First-principles data

When ULi₂Cs₃Cl₉ (space group #164) is calculated with r2SCAN+U, the EFG tensor eigenvalue Vzz for Li is 0.135 ×10²¹ V/m², the ηQ(Li) is 0.00, the Li quadrupolar coupling constant CQ (absolute value) is 0.131 MHz and the highest zero-field quadrupole resonance frequency of the Li nuclei is 0.065 MHz.